Relaxed structures from a DFT study of the aqueous oxidation of the Si-H bond of SiH(GeH3)2-H (a cluster model of SiGe) by H2O2 with NH3; 3 further explicit waters, its parts already together, multistep oxidation

They can include metastable forms and fragments. Learned potentials proposed many of the starting structures.

The reactants' complex (2 Ge, 19 H, 1 N, 5 O and 1 Si atoms, singlet), relaxed in B3LYP-D4 in a continuum of water:
28
pbc="F F F"
Ge -1.424 1.789 0.487
Si -2.472 0.565 -1.278
Ge -0.961 0.254 -3.103
H -2.92 -0.764 -0.78
O 2.698 -1.775 0.839
O 2.545 -0.447 1.383
N 2.429 1.036 -0.809
O 0.243 -2.39 -0.063
O -1.428 -1.737 1.989
O 0.56 -0.382 3.269
H -1.255 3.266 0.072
H -0.033 1.214 0.797
H -2.266 1.745 1.78
H -3.677 1.303 -1.749
H -1.645 -0.435 -4.302
H 0.231 -0.625 -2.665
H -0.395 1.608 -3.578
H 1.775 -2.003 0.529
H 2.508 0.152 0.539
H 1.765 0.631 -1.473
H 2.105 1.986 -0.614
H 3.324 1.122 -1.297
H -0.435 -2.126 0.61
H 0.067 -1.841 -0.842
H -0.773 -1.193 2.498
H -2.156 -1.132 1.783
H 1.266 -0.368 2.575
H 0.325 0.549 3.401

The products' complex (2 Ge, 19 H, 1 N, 5 O and 1 Si atoms, singlet), relaxed in B3LYP-D4 in a continuum of water:
28
pbc="F F F"
Ge -3.47 -0.609 0.472
Si -1.669 -0.465 -1.114
Ge -2.022 1.514 -2.434
H 2.224 1.477 0.147
O -0.045 -0.488 2.262
O -0.228 -0.442 -0.378
N 1.366 1.695 -0.411
O 1.752 -2.141 -0.747
O 3.637 0.902 1.098
O 2.523 -1.472 1.836
H -3.322 -1.825 1.421
H -3.539 0.646 1.374
H -4.852 -0.741 -0.215
H -1.82 -1.632 -2.042
H -3.396 1.515 -3.145
H -1.969 2.791 -1.561
H -0.945 1.691 -3.534
H -0.18 -0.481 1.267
H -0.693 -1.124 2.6
H 0.71 0.843 -0.419
H 1.634 1.939 -1.369
H 0.884 2.498 0.006
H 0.953 -1.538 -0.66
H 1.39 -3.034 -0.844
H 1.634 -1.166 2.133
H 3.813 1.432 1.89
H 2.342 -1.82 0.93
H 3.285 0.036 1.436

An intermediate (2 Ge, 19 H, 1 N, 5 O and 1 Si atoms, singlet), relaxed in B3LYP-D4 in a continuum of water:
28
pbc="F F F"
Ge 3.589 -0.136 -2.277
Si 1.675 0.356 -0.664
Ge 0.079 -0.697 -2.135
H 2.372 -0.401 0.415
O 0.202 0.671 0.478
O 0.586 1.404 1.681
N -2.227 1.802 -0.103
O 0.59 -0.71 3.452
O -1.197 -1.445 1.445
O -3.693 -0.374 0.961
H 4.992 0.321 -1.736
H 3.875 -1.63 -2.665
H 3.557 0.553 -3.687
H 1.961 1.817 -0.748
H 0.199 -0.084 -3.552
H -1.421 -0.636 -1.751
H 0.432 -2.197 -2.29
H -2.858 -0.846 1.202
H 0.666 0.678 2.353
H -2.895 1.092 0.277
H -1.248 1.436 0.049
H -2.397 1.936 -1.105
H 1.409 -1.229 3.426
H -0.039 -1.197 2.874
H -1.02 -2.242 0.922
H -0.685 -0.718 0.998
H -2.352 2.696 0.381
H -4.151 -0.221 1.801
